* amorphous W76Ni24: r2SCAN (remark: a learned potential made the glass; some cells are partly ordered) Kubo–Greenwood electrical resistivity at room temperature 141 μΩ cm
* non-crystalline Ta71N29: r2SCAN (remark: a learned potential made the glass; some cells are partly ordered) Kubo–Greenwood electrical resistivity at room temperature 217 μΩ cm
* a-P25Ta75: r2SCAN (remark: a learned potential made the glass) Kubo–Greenwood electrical resistivity at room temperature 190 μΩ cm
* amorphous Ti51Hf26Nb18Al5: r2SCAN (remark: a learned potential made the glass; some cells are partly ordered) Kubo–Greenwood electrical resistivity at room temperature 174 μΩ cm
* a-B30Mo70: r2SCAN (remark: a learned potential made the glass) Kubo–Greenwood electrical resistivity at room temperature 136 μΩ cm
* non-crystalline N25Ta75: r2SCAN (remark: a learned potential made the glass; some cells are partly ordered) Kubo–Greenwood electrical resistivity at room temperature 201 μΩ cm
* amorphous Mo44B40Ti10W6: r2SCAN (remark: a learned potential made the glass) Kubo–Greenwood electrical resistivity at room temperature 164 μΩ cm
* amorphous Cu75Y25: r2SCAN (remark: a learned potential made the glass) Kubo–Greenwood electrical resistivity at room temperature 115 μΩ cm
* a-Ta68B32: r2SCAN (remark: a learned potential made the glass) Kubo–Greenwood electrical resistivity at room temperature 181 μΩ cm
* a-Zr61Y39: r2SCAN (remark: a learned potential made the glass; some cells are partly ordered) Kubo–Greenwood electrical resistivity at room temperature 193 μΩ cm
* a-W64Ta24Cu12: r2SCAN (remark: a learned potential made the glass) Kubo–Greenwood electrical resistivity at room temperature 148 μΩ cm
* a-Ni50Zr50: r2SCAN (remark: a learned potential made the glass) Kubo–Greenwood electrical resistivity at room temperature 170 μΩ cm
* a-Ta62Si23B8Ni7: r2SCAN (remark: a learned potential made the glass) Kubo–Greenwood electrical resistivity at room temperature 203 μΩ cm
* non-crystalline Si56W44: r2SCAN (remark: a learned potential made the glass) Kubo–Greenwood electrical resistivity at room temperature 265 μΩ cm
* a-Ni48Zr27P25: r2SCAN (remark: a learned potential made the glass) Kubo–Greenwood electrical resistivity at room temperature 233 μΩ cm
* non-crystalline B40Ni60: r2SCAN (remark: a learned potential made the glass) Kubo–Greenwood electrical resistivity at room temperature 168 μΩ cm